First-principles data

Within HSE, MnPd4Pt [C2/m] (remark: not the ground state) is found to have a magnetization M of 1.01 μB per atom.